Simulation summary

According to ωB97M-V//ωB97X-D3(BJ), the oxo-transfer reaction RhH(CO)3 + N2O → RhH(O)(CO)3 + N2 in the gas phase (remark: this method missed its lab check on activation energies; part of the path wasn't followed, so the barrier may be higher; a far lower saddle may exist) has an enthalpy of the singlet transition state relative to the separated reactants at 298 K of 192.6 kJ mol⁻¹.
According to PW6B95-D3(BJ)//ωB97X-D3(BJ), the gas-phase ligand-exchange reaction GeH2Cl2 + AlH3 → GeH3Cl + AlH2Cl (remark: not checked against measurements) has an enthalpy of the singlet transition state relative to the separated reactants at 298 K of -21.0 kJ mol⁻¹.
According to CCSD(T)//ωB97X-D3(BJ), the gas-phase abstraction pathway from CuI + SiCl3 to Cu + SiCl3I (remark: the same calculation in ωB97M-V missed its lab check on activation energies; the saddle lies below the separated products; its basis overbinds saddles with such heavy atoms, so the barrier is probably too low) has a ΔH‡(298 K) relative to separated reactants on the doublet surface of -33.8 kJ mol⁻¹.
At the PW6B95-D3(BJ)//ωB97X-D3(BJ) level, the gas-phase abstraction Zr(N(CH3)2)4 + CH3 → Zr(CH3NCH2)(N(CH3)2)3 + CH4 (remark: the same calculation in ωB97M-V missed its lab check on activation energies) shows a ΔH‡(298 K) relative to separated reactants on the doublet surface of 19.6 kJ mol⁻¹.
At the PW6B95-D3(BJ)//ωB97X-D3(BJ) level, the gas-phase protolysis MgCp2 + HI → MgCpI + CpH (remark: the same calculation in ωB97M-V missed its lab check on activation energies) shows an enthalpy of the singlet transition state relative to the separated reactants at 298 K of 25.5 kJ mol⁻¹.
According to CCSD(T)//ωB97X-D3(BJ), the gas-phase protolysis WO2Cl2 + PH3 → WO2(PH2)Cl + HCl (remark: the same calculation in ωB97M-V missed its lab check on activation energies; its basis overbinds saddles with such heavy atoms, so the barrier is probably too low) has an enthalpy of the singlet transition state relative to the separated reactants at 298 K of 117.4 kJ mol⁻¹.
At the PW6B95-D3(BJ)//ωB97X-D3(BJ) level, the vapor-phase conversion of SiF4 and SiCl3 into SiF3 and SiCl3F by an abstraction mechanism (remark: the same calculation in ωB97M-V missed its lab check on activation energies) shows a ΔH‡(298 K) relative to separated reactants on the doublet surface of 121.3 kJ mol⁻¹.
At the r²SCAN-D4//ωB97X-D3(BJ) level, the reaction of TiFI3 with HI to form TiI4 and HF in the gas phase (remark: the same calculation in ωB97M-V missed its lab check on activation energies) shows an enthalpy of the singlet transition state relative to the separated reactants at 298 K of 59.9 kJ mol⁻¹.